First-principles data

We ran LAK on r2SCAN geometries on a Zn atom (bonded to 4 O; 2.81 Å from the defect) at an O vacancy (charge +2; the missing O was bonded to 1 Ga and 2 Zn; nearest metals Zn at 2.2 Å, Ga at 2.7 Å, Zn at 2.8 Å, Zn at 3.0 Å and Ga at 3.5 Å) in amorphous InGaZnO4 (cooled at 3 K/ps) (remark: such values missed their lab check; a learned potential made the glass; includes a lasting rearrangement of the glass) and found that its QCC C_Q for Zn-67 is -12.2 MHz. When the reaction Mn* + 2 Cl* + 2 CH3COOH(g) → Mn vacancy + Mn(CH3COO)2(g) + 2 HCl(g) at a top Mn atom (originally bonded to 5 Cl) on MnCl₂ (101̄4) (1.58 nm² cell) is calculated with r2SCAN+rVV10 (remark: this method missed its lab check on which materials etch), the ΔE_rxn per atom removed (overall reaction) is 3.13 eV. We ran binary-encounter-Bethe (BEB) theory on G0W0 levels//ωB97X-D3(BJ) on gaseous MoBr(CO)3 (name: bromotricarbonylmolybdenum) (remark: not checked against measurements) and found that its peak value of the total electron ionisation cross-section Q_ion is 18.5 Å² and its electron energy at which the ionization cross section peaks is 78 eV. We ran HSE06-D3(BJ)//r2SCAN+rVV10 on the reaction O-H* + As(NMe2)3 → O-As(NMe2)2* + HNMe2 (first ligand exchange) on hydroxylated α-Al₂O₃ (0001) with a bridging OH density of 15.3 nm⁻² (1.37 nm² cell) and found that its theoretical thin-slab band gap including surface states before the reaction is 5.60 eV, its vacuum-referenced highest occupied level of the unreacted slab is -6.36 eV, its vacuum-referenced LUMO level of the slab prior to the reaction is -0.76 eV, its theoretical energy gap of the thin slab including surface states at the reaction's saddle point is 4.27 eV, its theoretical band gap of the thin slab after the reaction step (surface states included, any gas-phase product removed) is 4.97 eV and its slab HOMO energy vs. vacuum after reaction (any gas-phase product removed) is -5.67 eV. When an O atom (neighbours Ga at 1.90 Å (which has 3 O), Zn at 1.99 Å (4 O), Ga at 2.14 Å (5 O), Zn at 2.15 Å (4 O); 5.56 Å from the defect) at an O vacancy holding one H (charge 0; as H on metal; the missing O was bonded to 2 Ga and 1 Zn; nearest metals Ga at 1.8 Å, Ga at 1.8 Å, Zn at 2.2 Å, Ga at 3.0 Å and Zn at 3.1 Å) in gallium zinc oxide (amorphous, 2 Ga per 1 Zn) is calculated with DFT-r2SCAN (remark: a learned potential made the glass; this form is never the stable one in HSE06), the s-like net spin within the atom's PAW radius is 0.005 electrons and the n_p↑ − n_p↓ within the atomic PAW sphere is 0.049 electrons. We ran DFT-r2SCAN on Ir at the Σ19 (116)[11̄0] symmetric tilt grain boundary in bcc Mo (substituting for Mo 0.9 Å from the boundary plane, one solute atom per 0.61 nm²) (remark: this method missed its lab check) and found that its segregation energy ΔE_seg from a bulk Mo substitutional site (negative if bound) is -1.30 eV. We ran r2SCAN+rVV10 on the reaction Si-N + CH3OH → Si-OCH3 + H-N of one molecule with one Si-N bond in amorphous SiOCN with 11% H (modelled as Si40O40N18C10H14) (at one 1.72 Å bond picked for a low transition state, with the attacked Si bonded to 1 O and 3 N, and the leaving N to 1 H and 2 Si at angles of 116° and 116° to the bond, before the molecule comes) (remark: the glass is a bond-switching model) and found that its atoms-in-molecules (AIM) charge on the Si undergoing attack is 3.14 e and its Bader charge on the leaving N atom is -2.00 e. When an In atom occupying a Sn lattice site next to interstitial H (In(Sn)–Hᵢ) in rutile SnO₂ in P4₂/mnm, tetragonal (charge +1, spin 1/2, about C1 symmetry, nucleus: In with 6 O at 2.06 to 2.31 Å, part of the defect, 2.3 Å from the atom with the most spin) is calculated with r2SCAN on HSE06 geometries, the indium-115 quadrupole coupling constant eQV_zz/h is 201 MHz and the integrated spin magnetization in the atom's Voronoi volume is -0.005 electrons. We ran DD-r2SCAN on a F atom occupying an O lattice site next to a Sr atom occupying a Hf lattice site (F(O)–Sr(Hf)) in HfZrO₄ in Pc, monoclinic (an ordered alloy, in its lowest form at each charge) (remark: unreliable, as a carrier is only weakly bound; not checked against measurements) and found that its formation energy shift per percent of tensile biaxial (001) strain, q = -3, at E_F = E_V is -163 meV/% and its ∂E_form/∂ε for [100] uniaxial loading with free lateral relaxation, tensile strain positive, charge -3, Fermi energy at the VBM is -3 meV/%. When Ir(acac)(CO)₂(a) → Ir(CH₃C(O)CC(CH₃)O)(CO)₂(a) + H(a) over Ir(111) with 5.0 nm⁻² of preadsorbed C₂H₅ (1.61 nm² cell, acac: acetylacetonate) is calculated with optB88-vdW//rev-vdW-DF2 (remark: the same calculation in rev-vdW-DF2 missed its lab check on clean surfaces' barriers; the barrier may be too low, as DFT didn't follow the whole path; DFT didn't follow the whole path), the intrinsic activation energy of the surface step, from the adsorbed reactant is 2.08 eV and the E_TS relative to the gas-phase reactant is 0.67 eV. We ran DFT-r2SCAN on interstitial H next to interstitial H (Hᵢ–Hᵢ) in beta-Si₃N₄ (net spin 1 μB at charge -1 and 0 μB at charge -2, in a metastable form at charge -1) (remark: one charge is never the lowest (negative U); the pair isn't bound at some charges; such values missed their lab check) and found that its PL FWHM (0 K, electron capture, initial charge -1) is 0.89 eV and its PL FWHM (0 K, hole capture, initial charge -2) is 0.53 eV. When the bound F–vacancy pair, with the vacancy on the Si site, in tetragonal MoSi₂ in I4/mmm, tetragonal is calculated with RPBE on rescaled r2SCAN geometries (remark: not checked against measurements), the common logarithm of the vacancy content per matrix atom that puts half of the F in F–vacancy complexes at 100 °C is -55.2, the common logarithm of the vacancy content per matrix atom that puts half of the F in F–vacancy complexes at 400 °C is -30.7 and the common logarithm of the vacancy content per matrix atom that puts half of the F in F–vacancy complexes at 800 °C is -19.3.